Task: estimate the r2SCAN+rVV10 result for a free-standing wurtzite (P6_3mc) AlN(0001) slab with 6 cation layers (zero adsorbate coverage) (remark: not checked against measurements; includes the effect of the field from its faces' net charge; it may have no barrier to the lower form; only metastable).
Answer: surface excess stress per side of the slab, parallel to the 3.10 Å cell axis (negative if compressive) -3.91 N/m, surface excess stress per side of the slab, at right angles to the 3.10 Å cell axis (negative if compressive) -3.92 N/m and magnitude of the excess shear force per unit length per face along the 3.10 Å cell edge 0.00 N/m